Simulation summary

formula & case & method & remark & core-level Ir 4f7/2 binding energy (from the Fermi level, calibrated to one measured line) [eV] & core-level Ir 4f7/2 binding-energy shift (relative to the substrate's own line) [eV] \\
\hline
pristine iridium (111) substrate & surface Ir atom (bonded to 9 Ir, and to O of the adsorbate; 0.1 Å above the adsorbate-free surface's top heavy atom) beside reacted HCHO (split into CHO (on Ir) and H (on Ir)), coverage 0.98 per nm² & PBEsol ΔSCF on r2SCAN+rVV10 geometries & other products may be lower & 60.65 & -0.16 \\